Computed values

We ran PBEsol on willemite-II Si3N4 and found that its E − E(P63/m) is 83.98 meV atom⁻¹.